DFT results

Compound	Space group	System	Method	Remark	Vacuum work function [eV]
tetragonal W5Ta3	P4/mmm	(110) slab, 11.3 Å thick	r²SCAN+SOC	-	4.8
hexagonal CaSr3Ba3	P63/m	(0001) slab, 3.4 Å thick	DFT-r2SCAN	-	2.5
orthorhombic AgW7	Cmmm	(100) slab, 6.3 Å thick	DFT-r2SCAN	-	4.2
rhombohedral ordered NiTe0.5Se1.5	R-3m	two-dimensional (2D) nanosheet, layer count 1	DFT (LDA)	-	4.8
Ga2Sr2BaSi2	-	(010) thin film, thickness: approx. 12 Å, indexing: ordered cell, substitution: Ca for outermost Ba	rev-vdW-DF2	-	3.5
Ba2Pd6AlSb	R-3m	(11-20) surface, 10.3 Å film	DFT-r2SCAN	doubtful: the cell's symmetry or starting geometry may have kept it from a lower structure	3.9
TaPtSe3Te	Cm	sheet, 1 layer	DFT (LDA)	doubtful	4.6
tetragonal Mo5Ta4	I4/mmm	(110) slab, 20.3 Å thick	r²SCAN+SOC	-	4.7